[r2SCAN+rVV10] hydroxylated monoclinic HfO2(-111), with 2.3 terminal OH and 2.3 bridging OH per nm², surface Hf atom (bonded to 6 O and H; 1.7 Å below the adsorbate-free surface's top heavy atom; one of 2 alike) beside intact adsorbed SiH2(NMe2)2, coverage 0.76 per nm² (remark: a bond of the surface opens): minimum Hf–O bond length = 1.99 Å, largest bonded Hf–O distance = 2.25 Å, Hf–H bond length = 2.02 Å